Calculated properties

According to rev-vdW-DF2, EtOH adsorbed on bare Cu(110) (coverage 0.93 per nm², intact) has a shortest bond from adsorbate O to surface Cu of 2.11 Å. At the r2SCAN on HSE06 geometries level, Au_{Si}-Sn_{Si} in Si (charge 0, spin 1/2, about Cs symmetry, nucleus: Si with 4 Si at 2.36 Å, 3.82 Å from the atom with the most spin, mean of 2 alike) (remark: the isotropic part lacks core polarization) shows a ²⁹Si Fermi contact term of -24.5 MHz and an axial component b of the ²⁹Si hyperfine tensor (A∥ = a + 2b) of -4.25 MHz. At the r2SCAN ΔSCF on r2SCAN+rVV10 geometries level, an O atom (in ClMoO2; bonded to Mo; one of 2 alike) of reacted MoO2Cl2 (split into ClHMoO3 (with OH from the slab, with no bond to the surface) and Cl (on Zn)) on hydroxylated ZnO(101̄0) surface of wurtzite with 3.0 terminal OH, 3.0 bridging OH and 3.0 H₂O molecules per nm² (surface coverage 0.75 nm⁻²) (remark: not checked against measurements; other products may be lower; less sure, as electrons probably drifted into a level that the hole pulls down) shows a chemical shift ΔE_b of the oxygen 1s binding energy relative to oxygen bonded to molybdenum in MoO₂Cl₂ vapour of -2.28 eV and a core-hole screening part of the O 1s CLS relative to O bonded to Mo in an isolated MoO₂Cl₂ molecule of -1.05 eV. At the r2SCAN level, one impact of a neutral 35 eV Ar atom on unpassivated a-Al₂O₃ (incident along the normal, aimed at a point 0.1 Å from the highest Al atom, on a line that passes 0.10 Å from Al 0.5 Å below the top and 1.69 Å from O at the top, slab at 0 K, at the moment of the greatest force on the projectile) (remark: not checked against measurements; one trajectory, not a mean; a learned potential made the glass) shows a potential energy relative to the slab at rest and the projectile at infinity of 17.67 eV. According to transition-state theory on r2SCAN+rVV10, a single Zn adatom at a square-microfacet (A-type) step on the Au(111) surface (remark: this method missed its lab check on barriers; only a scale, as the barrier is under 3 kT) has a terrace site-to-site jump frequency per path at 250 °C of 1.4e+11 s⁻¹ and a terrace site-to-site jump frequency per path at 400 °C of 2.5e+11 s⁻¹. According to G0W0@ωB97X-D3(BJ)//ωB97X-D3(BJ), gaseous InMe(SMe) (name: (methanethiolato)(methyl)indium) (remark: not checked against measurements) has a binding energy of the occupied level numbered 13 from the HOMO, degenerate sets counted once of 23.8 eV, a binding energy of the occupied level numbered 14 from the HOMO, degenerate sets counted once of 24.2 eV and a binding energy of the occupied level numbered 15 from the HOMO, degenerate sets counted once of 24.3 eV. According to r2SCAN, ScN (Fm-3m) (in shear on (111) along [11-2], other stresses relaxed) (remark: past the first instability in r2SCAN) has a separation of the scandium–nitrogen neighbours most extended by the load when sheared to 31.5% strain of 2.520 Å, a separation of the scandium–nitrogen neighbours most extended by the load when sheared to 35% strain of 2.561 Å, a separation of the scandium–nitrogen neighbours most extended by the load when sheared to 38.5% strain of 2.604 Å, a separation of the scandium–nitrogen neighbours most extended by the load when sheared to 42% strain of 2.648 Å, a separation of the scandium–nitrogen neighbours most extended by the load when sheared to 45.5% strain of 2.694 Å and a separation of the scandium–nitrogen neighbours most extended by the load when sheared to 49% strain of 2.741 Å. At the ωB97M-V/C-PCM//B3LYP-D4 level, the aqueous cleavage of the Ga-O bond of Ga(OH)2(H2O)-OSn(OH)3 (a cluster model of an oxide of In, Ga, Zn or Sn, such as IGZO or ITO) by H2O2 (keeping its O-O bond) (3 further explicit waters, etchant at 1 mol/L, a path on which the metal first binds the new group) (remark: this method missed its lab check; includes the metal's uptake of water; the metal may hold too few waters; forms with a further bridge, which can be much lower, were left out) shows a G(reactant complex) − G(separated reactants) at 25 °C of -77.9 kJ mol⁻¹, a ΔG_TS1 referenced to the separate reactants (Ga–O bond making and H transfer, T = 25 °C) of -54.5 kJ mol⁻¹, a Gibbs energy at 25 °C of the second transition state, where the gallium–oxygen bond breaks, referenced to infinitely separated reactants of -23.9 kJ mol⁻¹ and a ΔG(separated reactants → product complex) at 25 °C of -48.5 kJ mol⁻¹. At the PBEsol on HSE06 geometries level, Ca_{Hf}-Cuᵢ in baddeleyite-type HfO₂ (charge 0, spin 1/2, about C1 symmetry, nucleus: Hf with 7 O at 2.05 to 2.22 Å and 1 Cu at 2.58 Å, 2.58 Å from the atom with the most spin) (remark: hardly checked against measurements for such a metal; the isotropic part lacks core polarization) shows an isotropic hyperfine coupling constant of ¹⁷⁷Hf of -5.27 MHz and a ¹⁷⁷Hf anisotropic hyperfine parameter b (A∥ = a + 2b) of -0.23 MHz. According to dielectric-dependent r2SCAN hybrid on r2SCAN geometries, Si on Sb's site at the Al core of the 30° Shockley partial in AlSb (F-43m) (Burgers vector 1/6⟨112⟩, line along ⟨110⟩, glide plane (111), core structure: glide set, with its core atoms paired along the line, one defect per 17.5 Å of line) (remark: the same calculation in r2SCAN missed its lab check in Si; only the best place tried, as it's hardly bound or is repelled; includes the potential of a charged line, which depends on the cell) has a binding energy to the dislocation in charge state -1 (positive = attractive) of -0.05 eV. At the r2SCAN level, C on B's site next to a vacancy of B in h-BN (P63/mmc) (at the measured lattice, charge -1, Cs symmetry, atom: the defect's C, with 3 N as neighbours) shows a maximum eigenvalue of the atom's 3×3 on-site Hessian block (all other atoms frozen) of 77.9 eV/Å², an on-site force constant along the intermediate principal axis (all other atoms fixed) of 47.9 eV/Å² and an on-site IFC (softest axis, other atoms fixed) of 20.5 eV/Å². According to DD-r2SCAN, a Cᵢ center in monoclinic O₂Zr (net spin moment: 1 μB for charge +3, 0 μB for charge +2, metastable defect configuration for charge +3) (remark: one charge is never the lowest (negative U); such values missed their lab check) has a PL band width W(0 K) for electron capture by the +3 state of 0.70 eV.